DFT results

WC run on MnHfGe in P-62m, no. 189, +1.5% uniaxial strain along [0001] (remark: doubtful: the result may owe much to the strain of another method's geometry) finished: net magnetic moment μ = 0.5 μB per atom